First-principles data

Compound	Space group	Case	Functional	Result
In3GaAs3Sb	Pmm2	Ge substituting for As (next to 2 Ga and 2 In), 1 in 12	DFT (r2SCAN)	a-axis length 4.300 angstrom; b-axis lattice constant 8.653 angstrom; cell length c 6.117 angstrom; mean dopant-site bond length (CN = 4) 2.540 angstrom; per-atom volume change ΔV/V0 -0.177 %
Sn2GeS2Se4	P3m1	-	r²SCAN+D3(BJ)	a-axis length 3.697 angstrom; cell length c 18.37 angstrom